| Compound | Space group | Case | Functional | E_vac − EF [eV] |
|---|---|---|---|---|
| Zr3S | Cmcm | (041) surface | DFT (r2SCAN) | 3.64 |
| rhombohedral Ga2Hf5N3(01-12) slab | #166 | - | DFT (r2SCAN) | 3.43 |
| tetragonal CaIr2Zr2(105) slab | #139 | - | DFT (r2SCAN) | 3.21 |
| monoclinic CePd2Sn2(103) slab | #11 | - | DFT (r2SCAN) | 4.05 |
| SrHfP2 | R-3m | (10-14) surface | DFT (r2SCAN) | 3.74 |
| orthorhombic Pt3Ta(001) slab | #59 | - | DFT (r2SCAN) | 5.24 |
| FeSi-type osmium monosilicide(110) slab | #198 | - | DFT (r2SCAN) | 5.34 |
| monoclinic Ge2La3Si2(001) slab | #12 | - | DFT (r2SCAN) | 2.31 |
| orthorhombic Sc2Si4Ti3(021) slab | #62 | - | DFT (r2SCAN) | 4.01 |
| orthorhombic CaIn2Ni(170) slab | #63 | spin-restricted | DFT (r2SCAN) | 3.27 |
| hexagonal NSc2Sn(10-10) slab | #194 | - | r²SCAN+rVV10 | 3.43 |
| orthorhombic Ge2Pr3Si2(100) slab | #71 | - | DFT (r2SCAN) | 3.18 |
| orthorhombic MnSiZr(112) slab | #62 | - | DFT (r2SCAN) | 4.13 |
| rhombohedral CoFe3Ga(11-20) slab | #166 | - | DFT (r2SCAN) | 4.67 |
| K2NiF4-type Ba2O4Ru(001) slab | #139 | - | DFT (r2SCAN) | 1.75 |
| orthorhombic Ga2Os(111) slab | #70 | - | DFT (r2SCAN) | 4.56 |
| orthorhombic CrCuSe4Sn(011) slab | #74 | - | DFT (r2SCAN) | 5.19 |
| orthorhombic MoTaV(103) slab | #74 | - | DFT (r2SCAN) | 4.08 |
| LiNb2O5 | Cmcm | (023) surface | DFT (r2SCAN) | 3.24 |
| orthorhombic CoSiTa(012) slab | #62 | spin-restricted | DFT (r2SCAN) | 4.38 |
| rhombohedral CoV8(10-10) slab | #148 | - | DFT (r2SCAN) | 4.60 |
| Ti3C | Immm | (011) surface | DFT (r2SCAN) | 3.51 |
| Hf3Bi2Sb | Cmcm | (041) surface | r²SCAN+rVV10 | 4.16 |
| cubic AgTe3(211) slab | #229 | - | r²SCAN+rVV10 | 4.81 |